DFT results

hexagonal MnCuGa (P6$_{3}$/mmc); r2SCAN meta-GGA; interband part of Im ε(ω) at a photon energy of 3 eV: 21; interband part of Im ε(ω) at a photon energy of 5 eV: 8.1